Simulation summary

[a learned potential, harmonic, on a structure that the potential relaxed and DFT didn't] YPd2Be5 (P-6m2): lowest optical phonon at Γ (negative if imaginary) by a learned potential = 107 cm⁻¹, highest phonon at Γ without the LO shift by a learned potential = 699 cm⁻¹, lowest phonon among the waves that double the cell (negative if imaginary) by a learned potential = 73 cm⁻¹, most imaginary phonon (negative, or 0 if there is none) by a learned potential = 0 cm⁻¹, top of the phonon spectrum by a learned potential = 699 cm⁻¹, mean phonon frequency by a learned potential = 328 cm⁻¹
[PET-MAD, harmonic (on a structure that the potential relaxed and DFT didn't)] triclinic KCO2(NO3) (P1, no. 1): lowest optical phonon at Γ (negative if imaginary) by a learned potential = 41 cm⁻¹, highest phonon at Γ without the LO shift by a learned potential = 2338 cm⁻¹, lowest phonon among the waves that double the cell (negative if imaginary) by a learned potential = -67 cm⁻¹, most imaginary phonon (negative, or 0 if there is none) by a learned potential = -67 cm⁻¹, top of the phonon spectrum by a learned potential = 2364 cm⁻¹
[a learned potential, harmonic, on a structure that the potential relaxed and DFT didn't] tetragonal Y2ScMg4Ir3 (P4/mbm, no. 127), element: Sc: lowest optical phonon at Γ (negative if imaginary) by a learned potential = -28 cm⁻¹, highest phonon at Γ without the LO shift by a learned potential = 343 cm⁻¹, lowest phonon among the waves that double the cell (negative if imaginary) by a learned potential = -82 cm⁻¹, most imaginary phonon (negative, or 0 if there is none) by a learned potential = -82 cm⁻¹, top of the phonon spectrum by a learned potential = 343 cm⁻¹
[PET-OMat, harmonic, on a structure that the potential relaxed and DFT didn't] cubic MgNiIrH6 (F-43m, no. 216), element: H: lowest optical phonon at Γ (negative if imaginary) by a learned potential = -487 cm⁻¹, highest phonon at Γ without the LO shift by a learned potential = 2046 cm⁻¹, lowest phonon among the waves that double the cell (negative if imaginary) by a learned potential = -508 cm⁻¹, most imaginary phonon (negative, or 0 if there is none) by a learned potential = -508 cm⁻¹, top of the phonon spectrum by a learned potential = 2046 cm⁻¹
[PET-MAD, harmonic (on a structure that the potential relaxed and DFT didn't)] tetragonal RbIn4Bi3 (P4/mmm, no. 123), element: Rb: lowest optical phonon at Γ (negative if imaginary) by a learned potential = 29 cm⁻¹, highest phonon at Γ without the LO shift by a learned potential = 116 cm⁻¹, lowest phonon among the waves that double the cell (negative if imaginary) by a learned potential = -7 cm⁻¹, most imaginary phonon (negative, or 0 if there is none) by a learned potential = -12 cm⁻¹, top of the phonon spectrum by a learned potential = 125 cm⁻¹
[a learned potential, harmonic, on a structure that the potential relaxed and DFT didn't] GdReH4 (Cmcm), element: H: lowest optical phonon at Γ (negative if imaginary) by a learned potential = -694 cm⁻¹, highest phonon at Γ without the LO shift by a learned potential = 2436 cm⁻¹, lowest phonon among the waves that double the cell (negative if imaginary) by a learned potential = -695 cm⁻¹, most imaginary phonon (negative, or 0 if there is none) by a learned potential = -695 cm⁻¹, top of the phonon spectrum by a learned potential = 2438 cm⁻¹
[a learned potential, harmonic, on a structure that the potential relaxed and DFT didn't] orthorhombic GdZrIr2H4 (Amm2, no. 38), element: H: lowest optical phonon at Γ (negative if imaginary) by a learned potential = 105 cm⁻¹, highest phonon at Γ without the LO shift by a learned potential = 1835 cm⁻¹, lowest phonon among the waves that double the cell (negative if imaginary) by a learned potential = 21 cm⁻¹, most imaginary phonon (negative, or 0 if there is none) by a learned potential = 0 cm⁻¹, top of the phonon spectrum by a learned potential = 1838 cm⁻¹, mean phonon frequency by a learned potential = 667 cm⁻¹
[a learned potential, harmonic, on a structure that the potential relaxed and DFT didn't] monoclinic ZnOH2I2 (P21, no. 4): lowest optical phonon at Γ (negative if imaginary) by a learned potential = 26 cm⁻¹, highest phonon at Γ without the LO shift by a learned potential = 3735 cm⁻¹, lowest phonon among the waves that double the cell (negative if imaginary) by a learned potential = 12 cm⁻¹, most imaginary phonon (negative, or 0 if there is none) by a learned potential = 0 cm⁻¹, top of the phonon spectrum by a learned potential = 3751 cm⁻¹, mean phonon frequency by a learned potential = 647 cm⁻¹
[PET-MAD, harmonic, on a structure that the potential relaxed and DFT didn't] monoclinic Th2SiP6O21 (P21, no. 4): lowest optical phonon at Γ (negative if imaginary) by a learned potential = 34 cm⁻¹, highest phonon at Γ without the LO shift by a learned potential = 1249 cm⁻¹, lowest phonon among the waves that double the cell (negative if imaginary) by a learned potential = -3 cm⁻¹, top of the phonon spectrum by a learned potential = 1256 cm⁻¹
[PET-OMAD, harmonic (on a structure that the potential relaxed and DFT didn't)] tetragonal LiBi3 (P4/mmm, no. 123): lowest optical phonon at Γ (negative if imaginary) by a learned potential = 15 cm⁻¹, highest phonon at Γ without the LO shift by a learned potential = 276 cm⁻¹, lowest phonon among the waves that double the cell (negative if imaginary) by a learned potential = -45 cm⁻¹, most imaginary phonon (negative, or 0 if there is none) by a learned potential = -45 cm⁻¹, top of the phonon spectrum by a learned potential = 276 cm⁻¹
[a learned potential, harmonic, on a structure that the potential relaxed and DFT didn't] trigonal La3Ga5GeO14 (P321, no. 150): lowest optical phonon at Γ (negative if imaginary) by a learned potential = -10 cm⁻¹, highest phonon at Γ without the LO shift by a learned potential = 791 cm⁻¹, lowest phonon among the waves that double the cell (negative if imaginary) by a learned potential = 56 cm⁻¹, top of the phonon spectrum by a learned potential = 791 cm⁻¹
[a learned potential, harmonic, on a structure that the potential relaxed and DFT didn't] tetragonal Ti2WGe2 (P4/mbm, no. 127), element: Ge: lowest optical phonon at Γ (negative if imaginary) by a learned potential = 88 cm⁻¹, highest phonon at Γ without the LO shift by a learned potential = 344 cm⁻¹, lowest phonon among the waves that double the cell (negative if imaginary) by a learned potential = 77 cm⁻¹, most imaginary phonon (negative, or 0 if there is none) by a learned potential = 0 cm⁻¹, top of the phonon spectrum by a learned potential = 359 cm⁻¹, mean phonon frequency by a learned potential = 209 cm⁻¹